Simulation summary

| crystal | space group | case | method | remark | result |
|---|---|---|---|---|---|
| cubic Cu$_2$ZnZr | Fm$\bar{3}$m, #225 | neutral Zr-site vacancy (V$_\text{Zr}$), 32 atoms per supercell | LAK | - | average DOS within approximately ±0.4 eV of the Fermi level 0.462 states/eV per atom |
| tetragonal CoSn$_2$ | I4/mcm, #140 | Cr dopant on a Co site (Cr$_\text{Co}$), 1 out of 8 | DFT-HSE06 | doubtful: the cells may be in different spin or electronic states, so their differences needn't come from the stated change | average DOS within approximately ±0.4 eV of the Fermi level 0.275 states/eV per atom |
| orthorhombic HfN$_5$Ti$_2$Zr$_2$ | Immm, #71 | neutral antisite Ti on the Zr sublattice (Ti$_\text{Zr}$), 50 atoms per supercell | DFT-HSE06 | - | average DOS within approximately ±0.4 eV of the Fermi level 0.337 states/eV per atom |
| orthorhombic AlNiRh | Fmmm, #69 | - | DFT-PBEsol | - | average DOS within approximately ±0.4 eV of the Fermi level 0.701 states/eV per atom |
| Ni5Al3 | Cmmm | Pt substituting for Ni (next to 6 Al and 7 Ni), 1 in 20 | DFT-r2SCAN | - | average DOS within approximately ±0.4 eV of the Fermi level 0.433 states/eV per atom |
| Zr3O | R-3c | Sn substituting for Zr, 1 in 24 | HISS | - | average DOS within approximately ±0.4 eV of the Fermi level 0.356 states/eV per atom |
| L12 AgPt$_3$ | - | As dopant on an Ag site (As$_\text{Ag}$), 1 out of 8 | HISS | - | average DOS within approximately ±0.4 eV of the Fermi level 0.590 states/eV per atom |
| orthorhombic Au$_3$Mn | Fmmm, #69 | neutral antisite Mn on the Au sublattice (Mn$_\text{Au}$) (site 3 of 3), 32 atoms per supercell | DFT-r2SCAN | - | average DOS within approximately ±0.4 eV of the Fermi level 0.321 states/eV per atom; degree of spin polarisation around E$_F$ -8.94 %; total spin moment per cell 4.173 μB; highest spin magnetic moment among all atomic sites 4.427 μB |